First-principles data

Crystal; System; Theory; ∠(Cl–La–O)_max [degrees]
gaseous LaCl3(OMe2)⁻; doublet, anion of: trichloro(dimethyl ether)lanthanum; ωB97X-D3(BJ); 172